Calculated properties

r²SCAN run on LuCmV2O8 in I-4m2 finished: volume = 13.5 Å³ per atom
r2SCAN+rVV10 run on monoclinic C5H3NO5 in C2/c finished: nearest neighbours (H–O) = 1.02 Å, nearest neighbours (C–H) = 1.08 Å, nearest neighbours (C–O) = 1.23 Å, nearest neighbours (O–N) = 1.23 Å
r2SCAN+rVV10 run on tetragonal Rb4ScSbCl12 in P4/mmm finished: volume = 27.8 Å³ per atom
r2SCAN+rVV10 run on RbAg2PS4 in I-42m finished: energy of formation = -0.59 eV per atom
r²SCAN run on trigonal KYCu2P2 in P-3m1 finished: states at the Fermi level per eV per atom of its element (Y 4d) = 0.47, states at the Fermi level per eV per atom of its element (Cu 3d) = 0.051, states at the Fermi level per eV per atom of its element (P 3p) = 0.12
r²SCAN run on tetragonal Cu7Ag in P4/mmm finished: permittivity at 633 nm (ε1) = -10, permittivity at 633 nm (ε2) = 7.7
r2SCAN+rVV10 run on tetragonal MgInGaSe4 in I-4 finished: mean Bader charge (Mg) = 1.64 e, mean Bader charge (In) = 1.14 e, mean Bader charge (Ga) = 1.08 e, mean Bader charge (Se) = -0.97 e
r2SCAN shifted to the HSE06 gap run on monoclinic BaCeAcN3 in P21/m finished: refractive index at long wavelengths = 2.76, electronic permittivity = 7.63, refractive index at 589 nm = 3.26, birefringence at long wavelengths = 0.112, birefringence at 589 nm = 0.159, onset of direct absorption at 1 per μm = 2.20 eV
r²SCAN run on La4InSnN in Cmcm finished: electrons per atom (filled shells, N 2p) = 3.9, band centre from the Fermi level (filled shells, N 2p) = -3.13 eV
r2SCAN+U run on BaMn(SeO4)2 in R-3 finished: Curie temperature = 0.99 K, mean field temperature = 2.1 K, Curie Weiss temperature = 2.1 K, magnon bandwidth = 0.32 meV
r2SCAN+U+rVV10 run on monoclinic Na2Mn2(C2O4)3·2H2O in P21/c finished: bulk modulus = 32 GPa
r²SCAN run on beta-hafnium molybdate in C2/c finished: electron density of states mass = 2.0 m_e, effective density of conduction states at 300 K = 6.9e+19 per cm³, distance to the next conduction band = 0.16 eV, hole mass = 3.8 m_e, hole density of states mass = 6.2 m_e, effective density of valence states at 300 K = 3.9e+20 per cm³
r2SCAN+rVV10 run on monoclinic C2H6KO6P in P21/c finished: calculated least direct gap = 5.72 eV
r2SCAN+rVV10 run on monoclinic (NH4)2SrFe(CN)6·2H2O in C2/c finished: nearest neighbours (O–H) = 0.97 Å, nearest neighbours (N–H) = 1.03 Å, nearest neighbours (C–N) = 1.17 Å, nearest neighbours (Fe–C) = 1.87 Å, nearest neighbours (Sr–O) = 2.62 Å
r²SCAN run on NbWMo2B4 in Amm2 finished: permittivity at 633 nm (ε1) = -3.4, permittivity at 633 nm (ε2) = 18
r2SCAN+U run on orthorhombic Rb2KMnO4 in Imm2 finished: mean electron mass = 5.90 electron masses
r2SCAN shifted to the HSE06 gap with spin–orbit coupling run on TlBH4 in Imm2 finished: refractive index at long wavelengths = 1.94, electronic permittivity = 3.77, refractive index at 589 nm = 2.01, birefringence at long wavelengths = 0.042, birefringence at 589 nm = 0.049, Abbe number = 20
r2SCAN+U run on rhombohedral Rb3K3PuBr8 in R-3m finished: net moment = 0.40 μB per atom
r2SCAN+rVV10 run on monoclinic NaZnGaBr4 in P21/m finished: distance to the next valence band = 0.02 eV
r2SCAN+U run on monoclinic Li4Cr3Sn5O16 in Cm finished: nearest neighbours (Li–O) = 1.78 Å, nearest neighbours (Cr–O) = 1.98 Å, nearest neighbours (Sn–O) = 2.03 Å
r²SCAN run on orthorhombic Sr2Pt2Sn in Immm finished: plasma frequency = 4.11 eV, rms Fermi velocity = 5.59 ×10⁵ m/s, resistivity times mean free path = 18.7 ×10⁻¹⁶ Ω m², lowest plasma frequency = 1.38 eV, highest plasma frequency = 6.34 eV, resistivity times mean free path along best axis = 9.02 ×10⁻¹⁶ Ω m²
r2SCAN+rVV10 run on triclinic CuICl2 in P-1 finished: volume = 27.2 Å³ per atom
r²SCAN run on orthorhombic RhPd4Pt3 in Pmm2 finished: elastic constant (C11) = 359 GPa, elastic constant (C12) = 187 GPa, elastic constant (C13) = 125 GPa, elastic constant (C22) = 272 GPa, elastic constant (C23) = 180 GPa, elastic constant (C33) = 340 GPa
r2SCAN+rVV10 run on cubic GaNb4Te4Se4 in F-43m finished: effective density of valence states at 300 K = 2e+20 per cm³, distance to the next valence band of its spin = 0.22 eV, distance to the valence top of the other spin = 0.17 eV
r²SCAN run on monoclinic Sc7Mg5 in Cm finished: bulk modulus = 49 GPa
HSE run on monoclinic Pb2(CN2)Cl2 in C2/m finished: calculated band gap = 3.24 eV
r2SCAN+rVV10 run on orthorhombic BaAgScSe3 in Pnma finished: volume = 25.4 Å³ per atom
r²SCAN run on monoclinic La3NiIr in C2/m finished: states at the Fermi level per eV per atom of its element (La 5d) = 0.77, states at the Fermi level per eV per atom of its element (La 4f) = 0.076, states at the Fermi level per eV per atom of its element (Ni 3d) = 0.20, states at the Fermi level per eV per atom of its element (Ir 5d) = 0.14
r²SCAN run on Sr2Au in Pnnm finished: reflectance (450 nm) = 71 %, reflectance (550 nm) = 65 %, reflectance (633 nm) = 67 %, reflectance (650 nm) = 67 %
r²SCAN run on tetragonal La2PdO4 in P4/ncc finished: electron density of states mass = 5.5 m_e, effective density of conduction states at 300 K = 3.2e+20 per cm³, distance to the next conduction band = 0.00 eV, hole mass = 1.3 m_e, hole density of states mass = 5.2 m_e, effective density of valence states at 300 K = 3e+20 per cm³
r2SCAN+rVV10 run on orthorhombic Ag3SbF8 in C222 finished: nearest neighbours (Sb–F) = 1.88 Å, nearest neighbours (Ag–F) = 2.10 Å
r2SCAN+rVV10 run on monoclinic Rb2NaUSe4 in P2/m finished: hole mass (at 6° from the normal to the ab plane) = 1.4 m_e, hole mass (along b) = 1.9 m_e, hole mass (at 6° from a) = 5.5 m_e